Calculations on Se on Hg's site in MgHgSe2 [P3m1] with HSE06 (remark: further charges may be stable) yield a transition level ε(2+/+) measured from the VBM of 0.38 eV, a transition level ε(2+/+) measured down from the CBM of 0.77 eV, a transition level ε(+/0) measured from the VBM of 0.45 eV and a transition level ε(+/0) measured down from the CBM of 0.69 eV.

With r2SCAN+rVV10 with HSE06 band edges, we obtain for a F substitutional on O in α-PbO [P4/nmm, no. 129] (remark: further charges may be stable) a transition level ε(+/0) measured from the VBM of 1.87 eV and a transition level ε(+/0) measured down from the CBM of 0.02 eV.

Calculations on a Zr substitutional on Lu in Lu5GaS9 [P-1, no. 2] (lattice site 2i, frac. coords [0.36, 0.16, 0.77]) with DD-RSH-CAM (remark: further charges may be stable) yield a transition level ε(+/0) measured from the VBM of 2.62 eV, a transition level ε(+/0) measured down from the CBM of 0.68 eV, a transition level ε(0/-) measured from the VBM of 3.24 eV and a transition level ε(0/-) measured down from the CBM of 0.06 eV.

Calculations on a defect pair of an Al substitutional on Si and a C substitutional on N in sinoite (Si2N2O) with HSE06 (remark: the host may rearrange around Al_Si–C_N(+2)) yield a transition level ε(2+/0) measured from the VBM of 0.96 eV and a transition level ε(2+/0) measured down from the CBM of 5.65 eV.

Calculations on a C substitutional on O in alpha-V2O5 [Pmmn, no. 59] (2a (0.25, 0.25, 0.01)) with HSE06 yield a transition level ε(4+/3+) measured from the VBM of 1.44 eV and a transition level ε(4+/3+) measured down from the CBM of 1.83 eV.

Calculations on Be on Ga's site next to Cd on Ga's site in wurtzite GaN [P63mc] with HSE06 yield a transition level ε(-/2-) measured from the VBM of 1.18 eV and a transition level ε(-/2-) measured down from the CBM of 2.01 eV.

With r2SCAN+rVV10 with HSE06 band edges, we obtain for a missing As atom in As2SO6 [P21212, no. 18] (remark: further charges may be stable) a transition level ε(+/0) measured from the VBM of 1.15 eV, a transition level ε(+/0) measured down from the CBM of 4.64 eV, a transition level ε(0/-) measured from the VBM of 1.30 eV, a transition level ε(0/-) measured down from the CBM of 4.49 eV, a transition level ε(2-/3-) measured from the VBM of 3.04 eV and a transition level ε(2-/3-) measured down from the CBM of 2.75 eV.

Calculations on Ga vacancy in GaAl2N3 [Cm] (site 2a at 0.33 0 0.66) with HSE06 yield a transition level ε(0/-) measured from the VBM of 1.89 eV, a transition level ε(0/-) measured down from the CBM of 2.79 eV, a transition level ε(-/2-) measured from the VBM of 2.25 eV, a transition level ε(-/2-) measured down from the CBM of 2.43 eV, a transition level ε(2-/3-) measured from the VBM of 2.86 eV and a transition level ε(2-/3-) measured down from the CBM of 1.82 eV.

Calculations on a H interstitial in Ga4As3P [P-43m, no. 215] with DD-RSH-CAM yield a transition level ε(+/-) measured from the VBM of 1.15 eV and a transition level ε(+/-) measured down from the CBM of 0.66 eV.

With r2SCAN+rVV10 with HSE06 band edges, we obtain for a S-on-As antisite defect in orpiment (As2S3) (reduced coordinates (0.1, 0.31, 0.23), position 4e) (remark: further charges may be stable) a transition level ε(+/-) measured from the VBM of 1.31 eV and a transition level ε(+/-) measured down from the CBM of 1.42 eV.

With HSE06, we obtain for a F substitutional on Se in Sc3In3ZrSe8 [R-3m, no. 166] (Wyckoff position 6c at (0, 0, 0.23)) a transition level ε(+/0) measured from the VBM of 0.28 eV and a transition level ε(+/0) measured down from the CBM of 0.01 eV.

Calculations on a Sb substitutional on Ge in Sn3GeO8 [Immm, no. 71] with r2SCAN with HSE06 band edges (remark: Its formation energy is below zero at every Fermi level, so either the crystal takes up this defect in bulk, or a competing phase that would limit it isn't listed) yield a transition level ε(+/0) measured from the VBM of 2.85 eV and a transition level ε(+/0) measured down from the CBM of 0.02 eV.